First-principles data

Crystal & Space group & Case & Method & Remark & Result \\
\hline
SnSSe & Pccm & - & r2SCAN+D3(BJ) & - & mean atomic volume 31.1 Å³ per atom \\
Cd4ZnHgS4Se2 & Cm & - & DFT (PBEsol) & doubtful & mean electronic dielectric constant ε∞ 7.714; isotropically averaged refractive index n(λ → ∞) 2.777 \\
Hf2FeIr2CoGa2 & P-4m2 & - & DFT (PBEsol) & - & lattice parameter along the a axis 4.330 Å; unit-cell edge length c 6.154 Å \\
ScIn2AlN4 & Amm2 & Mg substituting for Sc, 1 in 4 & MACE-MPA-0 (machine-learned potential) & - & substitution energy 2.22 eV \\
Y3InO & Pm-3m & In-site Cd, 1 in 8 & WC & doubtful: it includes the strain energy of another functional's geometry & substitution energy 0.36 eV \\
YbTl3 & - & (111)-oriented slab, about 8 Å thick & MVS & - & workfunction 3.62 eV \\
Zr5NbCN5 & P4/mmm & - & r2SCAN+D3(BJ) & - & electronic DOS in a window of about ±0.4 eV centered on the Fermi energy 0.274 states/eV per atom \\
Ga2InB3AsSb5 & Pmm2 & - & PET-OMAD-S (machine-learned potential) & - & Hill-averaged shear modulus GH 35.14 GPa; isotropic Young's modulus in the Voigt–Reuss–Hill (VRH) scheme 90.13 GPa; maximum zone-centre phonon frequency ω_max of the modelled cell 518.9 cm⁻¹; formation energy referenced to the Pmm2 phases of Ga2B4AsSb5 and Ga2In4AsSb5 95.51 meV/atom; Poisson's ratio (Hill) 0.282; hardness (Vickers, empirical estimate) 5.306 GPa \\
YFe2Ga2C & P4/mmm & Y-site Lu, 1 in 4 & DFT (r2SCAN) & - & electronic DOS in a window of about ±0.4 eV centered on the Fermi energy 0.516 states/eV per atom \\
(001) IrAl2 surface & Cmcm & 12.4 Å film & DFT (r2SCAN) & - & average nearest-neighbor distance 2.472 Å; slab thickness between the outermost nuclei 10.25 Å; minimum atomic pair distance r_min 2.386 Å \\
Ti2AlN & P63/mmc & H substituting for N, 1 in 8 & HISS & - & electronic DOS in a window of about ±0.4 eV centered on the Fermi energy 0.354 states/eV per atom \\
Nb12Pd3In & Pmmm & neutral Nb monovacancy (site 4 of 5), 32-atom cell, from the pure elements & rev-vdW-DF2 & doubtful: it includes the strain energy of another functional's geometry & formation enthalpy 2.39 eV \\
GeBi4STe6 & P-3m1 & Bi-site Sb (next to 6 Te), 1 in 12 & r2SCAN+rVV10 & - & lattice parameter along the a axis 4.296 Å; unit-cell edge length c 24.08 Å; avg. dopant–NN distance (6 neighbors) 3.100 Å; relative change in mean atomic volume -0.341 % \\
MgSiPAs & Cc & - & hybrid DFT (HSE06) & - & mean atomic volume 22.1 Å³ per atom \\
CoCu3Al4 & P4/mmm & - & DFT (r2SCAN) & - & electronic DOS in a window of about ±0.2 eV centered on the Fermi energy 0.200 states/eV per atom; spin polarization P close to the Fermi level 15.19 %; largest on-site spin moment 0.849 μ_B \\
Cu5Ge & C2/m & neutral Ge on the Cu site (site 2 of 3), 36-atom cell & DFT (r2SCAN) & - & electronic DOS in a window of about ±0.4 eV centered on the Fermi energy 0.280 states/eV per atom \\
Zr6Ru2Li3Zn & I4mm & - & DFT (r2SCAN) & - & mean atomic volume 18.2 Å³ per atom \\
(110) Sc8AgGa2 surface & C2/m & 4.4 Å film & HSE12 & doubtful: it includes the strain energy of another functional's geometry & γ_surf 1.15 J m-2 \\
LiAuBr2 & R-3m & - & DFT-LDA & - & computed electronic band gap 2.28 eV \\
MgBeCdSe3 & Cc & - & DFT (PBEsol) & - & CBM effective mass 0.16 m0 \\
(10-10) SrThCl6 surface & R-3 & 5.9 Å film & hybrid DFT (HSE06) & - & computed electronic band gap 5.62 eV \\
silver tantalate (AgTaO3) & P4/mbm & (100) facet, 8.3 Å film & DFT (PBEsol) & - & electron affinity 4.19 eV \\
Ag3AsSe4 & P-43m & As-site Si, 1 in 4 & hybrid DFT (HSE06) & - & electronic DOS in a window of about ±0.4 eV centered on the Fermi energy 0.364 states/eV per atom \\
MgAl2Se4 & I-4 & neutral Al monovacancy (site 1 of 2), 35-atom cell & DFT (PBEsol) & - & net magnetic moment of the simulation cell (spin only) 1 μ_B; largest on-site spin moment 0.257 μ_B \\